Computed values

* Cu impurity at the hcp-Ru Σ13(31-40)[0001] STGB, areal solute density 1/0.83 nm⁻²: RPBE (remark: only its sign in r2SCAN was checked against measurements; the host has moments that may be an artifact) Rice-Wang ΔW_sep per solute, no solute migration to a better surface site after cleavage (< 0 embrittling) -0.65 eV
* Ge at the Σ5 (001) twist grain boundary in bcc Mo, one solute atom per 0.99 nm²: r²SCAN (remark: only its sign was checked against measurements) Rice-Wang strengthening energy per solute atom (positive = strengthening, negative = embrittling), solute in its most stable site on either fracture surface -1.54 eV, work of separation with solute minus that without, per area (solute at the most stable site of either fracture surface) -0.25 J/m^2